DFT results

## KPt2S3 (R-3m, No. 166), P(S) center, in the growth that favours it most
r²SCAN with HSE06 band edges results
formation energy with Fermi level in mid gap: 1.24 eV